First-principles data

With MACE-MPA-0 (machine-learned potential), we obtain for cubic PtPb2 (#225) a wavenumber of the lowest-lying optical phonon at the Brillouin zone centre (negative if imaginary) of 81.08 cm^-1.